Relaxed structures from a DFT study of Ru(CO)5 adsorbed on Al/Ru-terminated RuAl(110)

They can include metastable forms and reference structures, such as a clean host or a free molecule. Learned potentials proposed many of the starting structures, and made any amorphous part.

A slab (Al56C5O5Ru57), relaxed in rev-vdW-DF2 with the first 56 atoms held:
123
Lattice="14.6617 0 0 -4.8872 12.0953 0 0 0 27.5" pbc="T T F"
Al 3.665 0 6
Al 10.996 0 6
Ru 1.222 0.864 6
Ru 8.553 0.864 6
Al 6.109 1.728 6
Al 13.44 1.728 6
Ru 3.665 2.592 6
Ru 10.996 2.592 6
Al 1.222 3.456 6
Al 8.553 3.456 6
Ru -1.222 4.32 6
Ru 6.109 4.32 6
Al 3.665 5.184 6
Al 10.996 5.184 6
Ru 1.222 6.048 6
Ru 8.553 6.048 6
Al -1.222 6.912 6
Al 6.109 6.912 6
Ru 3.665 7.776 6
Ru 10.996 7.776 6
Al 1.222 8.639 6
Al 8.553 8.639 6
Ru -1.222 9.503 6
Ru 6.109 9.503 6
Al -3.665 10.367 6
Al 3.665 10.367 6
Ru 1.222 11.231 6
Ru 8.553 11.231 6
Al 0 0 8.116
Al 7.331 0 8.116
Ru 4.887 0.864 8.116
Ru 12.218 0.864 8.116
Al 2.444 1.728 8.116
Al 9.774 1.728 8.116
Ru 0 2.592 8.116
Ru 7.331 2.592 8.116
Al 4.887 3.456 8.116
Al 12.218 3.456 8.116
Ru 2.444 4.32 8.116
Ru 9.774 4.32 8.116
Al 0 5.184 8.116
Al 7.331 5.184 8.116
Ru -2.444 6.048 8.116
Ru 4.887 6.048 8.116
Al 2.444 6.912 8.116
Al 9.774 6.912 8.116
Ru 0 7.776 8.116
Ru 7.331 7.776 8.116
Al -2.444 8.639 8.116
Al 4.887 8.639 8.116
Ru 2.444 9.503 8.116
Ru 9.774 9.503 8.116
Al 0 10.367 8.116
Al 7.331 10.367 8.116
Ru -2.444 11.231 8.116
Ru 4.887 11.231 8.116
Al 11.003 0.008 10.205
Ru 1.22 0.866 10.212
Ru 8.556 0.862 10.21
Al 6.123 1.737 10.223
Al 13.437 1.726 10.208
Ru 3.667 2.585 10.208
Ru 10.995 2.6 10.209
Al 8.541 3.448 10.223
Al 1.226 3.458 10.209
Ru -1.22 4.317 10.212
Ru 6.108 4.322 10.211
Al 3.66 5.179 10.206
Al 11.002 5.189 10.204
Ru 8.558 6.045 10.209
Ru 1.216 6.05 10.209
Al -1.228 6.906 10.205
Al 6.114 6.917 10.206
Ru 3.666 7.774 10.211
Ru 10.995 7.779 10.212
Al 1.233 8.647 10.223
Al 8.549 8.638 10.209
Ru -1.221 9.495 10.209
Ru 6.107 9.511 10.209
Al -3.663 10.37 10.208
Al 3.652 10.359 10.223
Ru 1.219 11.234 10.21
Ru 8.555 11.229 10.212
Al -1.229 12.087 10.205
Al 0 0.001 12.34
Al 7.331 0 12.313
Ru 4.872 0.854 12.288
Ru 12.22 0.866 12.312
Al 2.439 1.728 12.338
Al 9.78 1.736 12.319
Ru 0 2.59 12.302
Al 4.883 3.454 12.321
Al 12.223 3.454 12.339
Ru 2.444 4.318 12.31
Ru 9.789 4.334 12.291
Al 0.001 5.177 12.338
Al 7.334 5.193 12.321
Ru -2.444 6.048 12.309
Ru 4.887 6.048 12.291
Al 2.44 6.903 12.322
Al 9.773 6.92 12.338
Ru -0.014 7.764 12.292
Ru 7.33 7.778 12.31
Al -2.448 8.641 12.339
Al 4.89 8.643 12.323
Ru 9.774 9.506 12.302
Al -0.006 10.36 12.318
Al 7.335 10.367 12.339
Ru -2.447 11.23 12.312
Ru 4.902 11.242 12.288
Ru 7.334 2.599 12.365
Ru 2.44 9.498 12.363
O 7.298 2.711 14.943
O 2.464 9.402 14.974
C 7.287 1.714 15.537
C 2.45 10.404 15.558
O -0.687 12.061 16.33
C 9.255 0.045 16.428
O 10.399 0.06 16.394
C 0.456 12.081 16.386
Ru 7.299 0.018 16.464
C 7.273 0.033 18.428
O 7.255 0.042 19.576

A slab (Al56C5O5Ru57), relaxed in rev-vdW-DF2 with the first 56 atoms held:
123
Lattice="14.6617 0 0 -4.8872 12.0953 0 0 0 27.5" pbc="T T F"
Al 3.665 0 6
Al 10.996 0 6
Ru 1.222 0.864 6
Ru 8.553 0.864 6
Al 6.109 1.728 6
Al 13.44 1.728 6
Ru 3.665 2.592 6
Ru 10.996 2.592 6
Al 1.222 3.456 6
Al 8.553 3.456 6
Ru -1.222 4.32 6
Ru 6.109 4.32 6
Al 3.665 5.184 6
Al 10.996 5.184 6
Ru 1.222 6.048 6
Ru 8.553 6.048 6
Al -1.222 6.912 6
Al 6.109 6.912 6
Ru 3.665 7.776 6
Ru 10.996 7.776 6
Al 1.222 8.639 6
Al 8.553 8.639 6
Ru -1.222 9.503 6
Ru 6.109 9.503 6
Al -3.665 10.367 6
Al 3.665 10.367 6
Ru 1.222 11.231 6
Ru 8.553 11.231 6
Al 0 0 8.116
Al 7.331 0 8.116
Ru 4.887 0.864 8.116
Ru 12.218 0.864 8.116
Al 2.444 1.728 8.116
Al 9.774 1.728 8.116
Ru 0 2.592 8.116
Ru 7.331 2.592 8.116
Al 4.887 3.456 8.116
Al 12.218 3.456 8.116
Ru 2.444 4.32 8.116
Ru 9.774 4.32 8.116
Al 0 5.184 8.116
Al 7.331 5.184 8.116
Ru -2.444 6.048 8.116
Ru 4.887 6.048 8.116
Al 2.444 6.912 8.116
Al 9.774 6.912 8.116
Ru 0 7.776 8.116
Ru 7.331 7.776 8.116
Al -2.444 8.639 8.116
Al 4.887 8.639 8.116
Ru 2.444 9.503 8.116
Ru 9.774 9.503 8.116
Al 0 10.367 8.116
Al 7.331 10.367 8.116
Ru -2.444 11.231 8.116
Ru 4.887 11.231 8.116
Al 3.675 0.003 10.236
Al 11 0.002 10.22
Ru 1.229 0.857 10.235
Ru 8.552 0.864 10.209
Al 6.1 1.723 10.232
Al 13.43 1.734 10.249
Ru 3.675 2.588 10.203
Ru 10.994 2.579 10.212
Al 1.228 3.471 10.197
Al 8.556 3.455 10.205
Ru -1.214 4.316 10.221
Ru 6.115 4.319 10.206
Al 3.669 5.184 10.205
Al 10.995 5.186 10.203
Ru 8.548 6.049 10.205
Ru 1.225 6.054 10.212
Al -1.223 6.914 10.2
Al 6.108 6.912 10.214
Ru 3.666 7.779 10.204
Ru 10.983 7.783 10.221
Al 1.217 8.644 10.205
Al 8.553 8.648 10.225
Ru -1.234 9.519 10.228
Ru 6.1 9.502 10.205
Al -3.667 10.358 10.213
Al 3.657 10.371 10.197
Ru 1.217 11.243 10.216
Ru 8.542 11.228 10.199
Al 9.721 12.071 12.202
Al 7.329 0.013 12.342
Al 9.761 1.721 12.343
Al 2.449 1.842 12.254
Ru 7.338 2.605 12.295
Al 4.883 3.441 12.327
Al 12.187 3.489 12.297
Ru 9.76 4.318 12.295
Ru 2.431 4.377 12.292
Al -0.007 5.162 12.346
Al 7.324 5.188 12.338
Ru -2.44 6.046 12.296
Ru 4.888 6.038 12.302
Al 2.464 6.942 12.345
Al 9.774 6.893 12.345
Ru 0.02 7.737 12.302
Ru 7.334 7.769 12.296
Al -2.391 8.597 12.305
Al 4.901 8.625 12.333
Ru 2.471 9.511 12.296
Al 0.04 10.3 12.306
Al 7.331 10.363 12.318
Ru 4.873 11.217 12.285
Ru 4.862 0.826 12.411
Ru 12.194 0.875 12.404
Ru -0.053 2.557 12.449
Ru 9.83 9.517 12.393
Ru -2.396 11.197 12.547
C -4.017 10.857 13.839
C 3.343 0.31 13.967
C 13.915 1.462 13.972
Ru 1.272 0.843 14.403
O 12.837 1.255 14.535
O 4.369 0.48 14.618
O 10.251 9.918 14.556
C 1.789 2.557 15.102
O 2.092 3.541 15.623
C 1.106 0.17 16.189
O -3.877 11.899 17.275

A slab (Al56C5O5Ru57), relaxed in rev-vdW-DF2 with the first 56 atoms held:
123
Lattice="14.6617 0 0 -4.8872 12.0953 0 0 0 27.5" pbc="T T F"
Al 3.665 0 6
Al 10.996 0 6
Ru 1.222 0.864 6
Ru 8.553 0.864 6
Al 6.109 1.728 6
Al 13.44 1.728 6
Ru 3.665 2.592 6
Ru 10.996 2.592 6
Al 1.222 3.456 6
Al 8.553 3.456 6
Ru -1.222 4.32 6
Ru 6.109 4.32 6
Al 3.665 5.184 6
Al 10.996 5.184 6
Ru 1.222 6.048 6
Ru 8.553 6.048 6
Al -1.222 6.912 6
Al 6.109 6.912 6
Ru 3.665 7.776 6
Ru 10.996 7.776 6
Al 1.222 8.639 6
Al 8.553 8.639 6
Ru -1.222 9.503 6
Ru 6.109 9.503 6
Al -3.665 10.367 6
Al 3.665 10.367 6
Ru 1.222 11.231 6
Ru 8.553 11.231 6
Al 0 0 8.116
Al 7.331 0 8.116
Ru 4.887 0.864 8.116
Ru 12.218 0.864 8.116
Al 2.444 1.728 8.116
Al 9.774 1.728 8.116
Ru 0 2.592 8.116
Ru 7.331 2.592 8.116
Al 4.887 3.456 8.116
Al 12.218 3.456 8.116
Ru 2.444 4.32 8.116
Ru 9.774 4.32 8.116
Al 0 5.184 8.116
Al 7.331 5.184 8.116
Ru -2.444 6.048 8.116
Ru 4.887 6.048 8.116
Al 2.444 6.912 8.116
Al 9.774 6.912 8.116
Ru 0 7.776 8.116
Ru 7.331 7.776 8.116
Al -2.444 8.639 8.116
Al 4.887 8.639 8.116
Ru 2.444 9.503 8.116
Ru 9.774 9.503 8.116
Al 0 10.367 8.116
Al 7.331 10.367 8.116
Ru -2.444 11.231 8.116
Ru 4.887 11.231 8.116
Al 11.017 0.013 10.207
Ru 1.219 0.873 10.216
Ru 8.565 0.859 10.207
Al 6.121 1.736 10.205
Al 13.437 1.724 10.203
Ru 3.663 2.584 10.221
Ru 10.996 2.599 10.206
Al 8.551 3.452 10.2
Ru -1.218 4.315 10.213
Ru 6.104 4.334 10.214
Al 3.646 5.159 10.165
Al 11.001 5.189 10.197
Ru 1.214 6.048 10.219
Ru 8.56 6.051 10.213
Al -1.237 6.909 10.212
Al 6.138 6.93 10.243
Ru 3.662 7.758 10.21
Ru 10.983 7.784 10.215
Al 8.528 8.624 10.234
Al 1.234 8.652 10.242
Ru -1.22 9.494 10.204
Ru 6.115 9.52 10.2
Al -3.655 10.376 10.203
Al 3.647 10.356 10.222
Ru 1.225 11.234 10.219
Ru 8.564 11.22 10.212
Al -1.228 12.083 10.209
Al 1.231 3.464 10.26
Al 4.854 8.668 12.219
Al 0.012 0 12.345
Al 7.364 0.036 12.341
Ru 4.907 0.837 12.288
Ru 12.256 0.872 12.304
Al 2.486 1.689 12.312
Al 9.802 1.735 12.34
Ru 7.357 2.593 12.303
Al 4.915 3.393 12.321
Al 12.229 3.444 12.337
Ru 9.793 4.325 12.286
Al -0.036 5.223 12.307
Al 7.358 5.166 12.304
Ru 4.901 5.989 12.324
Ru 12.176 6.035 12.306
Al 2.418 6.929 12.288
Ru -0.042 7.771 12.304
Al -2.461 8.626 12.339
Ru 9.774 9.513 12.283
Al -0.022 10.355 12.32
Ru -2.447 11.216 12.315
Ru 4.923 11.252 12.272
Ru 0.041 2.611 12.392
Al 9.732 6.932 12.356
Ru 7.284 7.759 12.449
Ru 2.439 9.537 12.444
Al 7.339 10.357 12.353
Ru 2.466 4.337 12.502
C 1.231 3.518 13.829
C 5.275 6.797 14.105
C 2.729 8.247 14.123
O 6.276 7.352 14.552
Ru 3.403 6.341 14.664
O 2.417 9.294 14.664
O 1.008 3.405 14.996
C 3.88 4.584 15.3
O 4.209 3.594 15.793
C 3.22 6.941 16.465
O 3.146 7.332 17.547

A slab (Al56C5O5Ru57), relaxed in rev-vdW-DF2 with the first 56 atoms held:
123
Lattice="14.6617 0 0 -4.8872 12.0953 0 0 0 27.5" pbc="T T F"
Al 3.665 0 6
Al 10.996 0 6
Ru 1.222 0.864 6
Ru 8.553 0.864 6
Al 6.109 1.728 6
Al 13.44 1.728 6
Ru 3.665 2.592 6
Ru 10.996 2.592 6
Al 1.222 3.456 6
Al 8.553 3.456 6
Ru -1.222 4.32 6
Ru 6.109 4.32 6
Al 3.665 5.184 6
Al 10.996 5.184 6
Ru 1.222 6.048 6
Ru 8.553 6.048 6
Al -1.222 6.912 6
Al 6.109 6.912 6
Ru 3.665 7.776 6
Ru 10.996 7.776 6
Al 1.222 8.639 6
Al 8.553 8.639 6
Ru -1.222 9.503 6
Ru 6.109 9.503 6
Al -3.665 10.367 6
Al 3.665 10.367 6
Ru 1.222 11.231 6
Ru 8.553 11.231 6
Al 0 0 8.116
Al 7.331 0 8.116
Ru 4.887 0.864 8.116
Ru 12.218 0.864 8.116
Al 2.444 1.728 8.116
Al 9.774 1.728 8.116
Ru 0 2.592 8.116
Ru 7.331 2.592 8.116
Al 4.887 3.456 8.116
Al 12.218 3.456 8.116
Ru 2.444 4.32 8.116
Ru 9.774 4.32 8.116
Al 0 5.184 8.116
Al 7.331 5.184 8.116
Ru -2.444 6.048 8.116
Ru 4.887 6.048 8.116
Al 2.444 6.912 8.116
Al 9.774 6.912 8.116
Ru 0 7.776 8.116
Ru 7.331 7.776 8.116
Al -2.444 8.639 8.116
Al 4.887 8.639 8.116
Ru 2.444 9.503 8.116
Ru 9.774 9.503 8.116
Al 0 10.367 8.116
Al 7.331 10.367 8.116
Ru -2.444 11.231 8.116
Ru 4.887 11.231 8.116
Ru 8.549 0.841 10.244
Ru 1.219 0.87 10.209
Al 6.11 1.729 10.221
Al 13.431 1.717 10.226
Ru 3.662 2.581 10.205
Ru 11.013 2.599 10.187
Al 1.229 3.46 10.2
Al 8.543 3.458 10.227
Ru -1.21 4.31 10.209
Ru 6.107 4.323 10.213
Al 3.659 5.169 10.207
Al 11.014 5.193 10.206
Ru 8.567 6.05 10.203
Ru 1.22 6.053 10.212
Al -1.23 6.906 10.189
Al 6.126 6.921 10.196
Ru 3.661 7.769 10.23
Ru 10.996 7.785 10.2
Al 1.218 8.634 10.222
Al 8.551 8.643 10.203
Ru -1.226 9.499 10.212
Ru 6.105 9.519 10.206
Al -3.668 10.373 10.193
Al 3.656 10.35 10.216
Ru 1.231 11.215 10.241
Ru 8.551 11.241 10.213
Al -1.224 12.091 10.214
Al 11.003 0.004 10.266
Al 9.791 1.86 12.208
Al 14.633 0.029 12.349
Ru 4.853 0.905 12.305
Al 2.423 1.704 12.345
Ru 0.006 2.613 12.285
Al 4.867 3.474 12.336
Al 12.229 3.452 12.334
Ru 2.439 4.286 12.307
Ru 9.813 4.399 12.286
Al 0.015 5.195 12.345
Al 7.358 5.186 12.322
Ru 4.921 6.035 12.275
Ru -2.395 6.065 12.289
Al 2.48 6.827 12.306
Al 9.819 6.951 12.343
Ru 7.366 7.752 12.303
Al -2.443 8.634 12.334
Al 4.966 8.603 12.277
Ru 9.789 9.524 12.287
Al 7.344 10.326 12.307
Al -0.062 10.439 12.3
Ru -2.494 11.222 12.299
Ru 12.206 0.836 12.412
Ru 7.293 2.638 12.448
Ru 0.035 7.822 12.367
Ru 4.912 11.24 12.44
Al 2.369 12.051 12.368
Ru 2.49 9.435 12.612
C 1.064 8.728 13.877
C 10.373 0.332 14.007
Ru 8.507 0.983 14.239
C 3.54 9.58 14.184
O 11.48 0.559 14.511
C 7.617 2.766 14.504
O 0.798 8.634 15.032
O 7.387 3.603 15.304
O 3.993 9.51 15.254
C 8.396 0.365 16.045
O 8.314 0.013 17.14

A slab (Al56C5O5Ru57), relaxed in rev-vdW-DF2 with the first 56 atoms held:
123
Lattice="14.6617 0 0 -4.8872 12.0953 0 0 0 27.5" pbc="T T F"
Al 3.665 0 6
Al 10.996 0 6
Ru 1.222 0.864 6
Ru 8.553 0.864 6
Al 6.109 1.728 6
Al 13.44 1.728 6
Ru 3.665 2.592 6
Ru 10.996 2.592 6
Al 1.222 3.456 6
Al 8.553 3.456 6
Ru -1.222 4.32 6
Ru 6.109 4.32 6
Al 3.665 5.184 6
Al 10.996 5.184 6
Ru 1.222 6.048 6
Ru 8.553 6.048 6
Al -1.222 6.912 6
Al 6.109 6.912 6
Ru 3.665 7.776 6
Ru 10.996 7.776 6
Al 1.222 8.639 6
Al 8.553 8.639 6
Ru -1.222 9.503 6
Ru 6.109 9.503 6
Al -3.665 10.367 6
Al 3.665 10.367 6
Ru 1.222 11.231 6
Ru 8.553 11.231 6
Al 0 0 8.116
Al 7.331 0 8.116
Ru 4.887 0.864 8.116
Ru 12.218 0.864 8.116
Al 2.444 1.728 8.116
Al 9.774 1.728 8.116
Ru 0 2.592 8.116
Ru 7.331 2.592 8.116
Al 4.887 3.456 8.116
Al 12.218 3.456 8.116
Ru 2.444 4.32 8.116
Ru 9.774 4.32 8.116
Al 0 5.184 8.116
Al 7.331 5.184 8.116
Ru -2.444 6.048 8.116
Ru 4.887 6.048 8.116
Al 2.444 6.912 8.116
Al 9.774 6.912 8.116
Ru 0 7.776 8.116
Ru 7.331 7.776 8.116
Al -2.444 8.639 8.116
Al 4.887 8.639 8.116
Ru 2.444 9.503 8.116
Ru 9.774 9.503 8.116
Al 0 10.367 8.116
Al 7.331 10.367 8.116
Ru -2.444 11.231 8.116
Ru 4.887 11.231 8.116
Al 10.985 0 10.175
Ru 1.219 0.862 10.221
Ru 8.548 0.871 10.208
Al 6.099 1.723 10.23
Al 13.417 1.723 10.219
Ru 3.673 2.599 10.197
Ru 10.991 2.598 10.226
Al 1.224 3.465 10.219
Al 8.55 3.456 10.207
Ru -1.219 4.296 10.228
Ru 6.113 4.322 10.21
Al 3.666 5.183 10.24
Al 10.997 5.19 10.208
Ru 1.236 6.041 10.214
Ru 8.552 6.046 10.203
Al -1.21 6.906 10.206
Al 6.111 6.915 10.217
Ru 3.674 7.781 10.21
Ru 11.002 7.773 10.227
Al 1.224 8.639 10.204
Al 8.55 8.632 10.176
Ru -1.238 9.514 10.228
Ru 6.114 9.507 10.212
Al -3.674 10.35 10.218
Al 3.67 10.376 10.206
Ru 1.224 11.241 10.214
Ru 8.543 11.224 10.218
Al -1.208 12.094 10.22
Al 2.493 1.764 12.202
Al 9.735 12.064 12.215
Al 7.353 0.004 12.344
Ru 7.318 2.611 12.294
Al 4.864 3.463 12.323
Al 12.182 3.51 12.329
Ru 9.752 4.326 12.3
Al -0.052 5.209 12.304
Al 7.325 5.213 12.339
Ru 4.905 6.066 12.31
Ru 12.207 6.061 12.306
Al 2.472 6.913 12.346
Ru 0.037 7.759 12.3
Ru 7.393 7.815 12.285
Al -2.38 8.609 12.329
Al 4.928 8.657 12.349
Ru 2.48 9.505 12.292
Al 0.036 10.313 12.3
Ru 4.938 11.27 12.283
Ru 4.865 0.81 12.397
Ru 12.217 0.909 12.411
Al 9.741 1.746 12.355
Ru 2.375 4.314 12.396
Al 9.779 6.883 12.358
Ru 9.827 9.489 12.411
Al 7.351 10.381 12.379
Ru -0.002 2.58 12.502
Ru -2.445 11.238 12.501
C 13.493 1.444 13.825
C -3.893 10.513 13.823
C 3.225 0.378 13.995
C 1.422 2.91 13.996
O 4.346 0.506 14.522
Ru 1.375 0.97 14.477
O 1.92 3.924 14.52
O 13.707 1.242 15.007
O -4.016 10.768 15.008
C 1.969 1.392 16.247
O 2.386 1.688 17.275
